First-principles data

compound & system & functional & remark & result \\
\hline
Ir in place of one Mo atom 2.4 Å below the Si-terminated hexagonal MoSi2(10-11) surface & - & r2SCAN+rVV10 on rescaled rev-vdW-DF2 geometries & the same calculation in rev-vdW-DF2 missed its lab check on pure metals & substitution energy of Ir for Mo relative to bulk Ir and bulk Mo -0.10 eV; ΔE$_{seg}$ (this site minus the equivalent site at 4.6 Å depth) -0.71 eV \\
low-density a-InGaZnO$_4$ model with ρ = 4.75 g·cm⁻³ & O atom (neighbours Ga at 2.01 Å (which has 4 O), Zn at 2.05 Å (4 O), Zn at 2.06 Å (4 O), In at 2.23 Å (6 O); 2.28 Å from the defect) at an O vacancy (charge +2; the missing O was bonded to 2 Ga and 2 Zn; nearest metals Ga at 1.7 Å, Zn at 2.1 Å, Ga at 2.5 Å, Zn at 2.7 Å and Ga at 3.1 Å), broadened by 1 eV, energy scale aligned to the experimental peak of ZnO & r2SCAN with a full core hole & not checked against measurements; a learned potential made the glass; includes a lasting rearrangement of the glass & oxygen K-edge photoabsorption cross section at peak 1 of 2 1.17 Mb; cross section at the 2nd of 2 maxima in the O K-edge NEXAFS 0.93 Mb \\
H-covered Ge(111) with one adatom bound to each topmost Ge & etch step (*Ge)GeF3 + HCl(g) → *GeH + GeClF3(g) (HCl breaking the last Ge-Ge back bond; once the site has reacted with 2 HF), 1.25 nm² surface cell & rev-vdW-DF2//r2SCAN+rVV10 & not checked against measurements; may include the relief of strain in an etched pit & ΔE (separated reactants → separated products) 0.16 eV; energy change on forming the adsorbed products from the separated reactants -0.15 eV; desorption energy E$_{des}$ of the volatile product 0.31 eV \\
B1 MgO & Ga–Ga defect pair ($\mathrm{Ga_{Mg}}$–$\mathrm{Ga_{Mg}}$), charge +1, spin 1/2, about C2v symmetry, nucleus: O with 1 Ga at 2.04 Å and 5 Mg at 2.11 to 2.19 Å, 4.74 Å from the atom with the most spin, mean of 2 alike & HSE06 hybrid DFT & this charge is never the stable one & net p-electron spin within the atom's projector augmented-wave sphere 0.002 electrons \\
H$_3$PO$_4$-mediated In–N bond scission in the InN model cluster In(OH)F(H$_2$O)-NHIn(OH)$_2$(H$_2$O) in water & with 3 extra explicit water molecules and 1 M etchant, route where the new group first attaches to the metal & ωB97M-V/C-PCM//B3LYP-D4 & this method missed its lab check; the change with temperature is unreliable; the metal has fewer neighbors than in many solids, so may react far more easily than its film; the metal may hold too few waters; ωB97M-V's barriers on metals are below measured ones; forms with a further bridge, which can be much lower, were left out & lg(k/s⁻¹) per bond from Eyring theory at 80 °C and c(etchant) = 1 mol/L 1.3; lg(k/s⁻¹) per bond from Eyring theory at 160 °C and c(etchant) = 1 mol/L 3.3 \\
P63mc phase of InN incorporating 2.0×10²¹ Sn atoms per cm³ in place of 6.25% of its In atoms & neutral dopants on a regular lattice, r2SCAN cell of the dopant-free crystal, SOC off & HSE06 on r2SCAN geometries & this method missed its lab check & theoretical change in E$_g$ on adding as many electrons to the undoped host in jellium -0.182 eV; optical band gap widening (undoped host, same electron concentration, jellium background) 2.281 eV; conductivity effective mass of the undoped host with an equal electron concentration in jellium 0.514 m_0; unscreened free-carrier plasma energy of the undoped crystal with as many electrons and a uniform neutralising background 2.32 eV \\
surface-hydroxylated m-HfO$_2$(001) (7.6 OH_br/nm²) & surface Hf atom (bonded to 6 O, and to O of the adsorbate; 1.1 Å below the adsorbate-free surface's top heavy atom) beside intact adsorbed RuO4, adsorption density 0.95 nm⁻² & HSE06 ΔSCF on r2SCAN+rVV10 geometries & its lab check passed, but had no case like this; its calibration, in a metal, may not carry over; less sure for a transition metal in a compound & Hf 4f7/2 binding energy (referenced to the vacuum level of the adsorbate-free surface, calibrated to one measured line) 21.53 eV \\
Ge dangling-bond defect of the Ge_2O≡Ge type near the interface of Al$_2$O$_3$ on Ge(001) & 0.3 Å into the Ge from interface 2, the lower (001) face of Ge against Al2O3, total charge 0, reaction: Ge-H + H′2 → Ge-H′ + HH′ & r2SCAN meta-GGA & one path at one site in one model; not checked against measurements & E$_{rel}$ of the initial state (ref. charge-neutral passivated site alone and free H$_2$) 0.29 eV; relative energy of the final state (zero = neutral passivated site alone + H$_2$ gas) 0.29 eV \\
amorphous gallium-zinc oxide (1:5 Ga:Zn) & Zn atom (with a share of the trapped electrons; neighbours O at 1.99, 2.00 and 2.17 Å; nearest metal Ga at 2.44 Å; 1.78 Å from the defect) at an O vacancy holding one H (charge -1; as H on metal; the missing O was bonded to 1 Ga and 3 Zn; nearest metals Ga at 1.6 Å, Zn at 1.8 Å, Zn at 2.1 Å, Zn at 2.7 Å and Ga at 3.2 Å) & r2SCAN meta-GGA & a learned potential made the glass; metals trap two of the electrons, and in HSE06 such forms are almost never as stable as charge +1 & Δn$_s$ in the atomic sphere relative to the same atom without the defect 0.08 \\
gas-phase reaction Hf(CH3O)(MeCp)2(CH3) + Si(O)(OSiH3)2 → Hf(OSi(CH3)(OSiH3)2)(CH3O)(MeCp)2 & second reactant: a molecular model of a silanone, which is an Si=O; surface modeled: silica & ωB97X-D3(BJ) & - & Hf–C bond distance (reacting bond, first reactant) 2.27 Å; first-reactant Mayer bond order for the Hf–C bond that undergoes reaction 1.07; atomic charge of Hf in the first reactant from Hirshfeld population analysis 0.56 e \\
glassy LaAlO$_3$ & reaction La-O + H2 → La-H + H-O of one molecule with one La-O bond, one bond selected for low product energy, r = 2.22 Å, CN(attacked La) = 6 O, CN(leaving O) = 3 La, angles to the bond at the leaving atom 118° and 127° & r2SCAN+rVV10 & a learned potential made the glass; the attacked bond doesn't fully break & zero-point energy correction to the transition-state energy relative to the free gas and the empty glass 0.10 eV; ΔE$_{ZPE}$ for the reaction (starting from the free gas and the empty glass) 0.19 eV \\
otherwise H-covered Si(110) & band of the bend of SiH bonded to Ge and two Si (2 modes per cell) at the reacting site after the step B2H6(g) → BH3* + BH3(g) (at two bonded surface atoms (bare Ge and bare Ge)), 1.3 nm² cell & r2SCAN+rVV10 & the product may have lower forms & minimum harmonic wavenumber among the band's modes 618 1/cm; harmonic wavenumber of the highest mode in the band 646 1/cm \\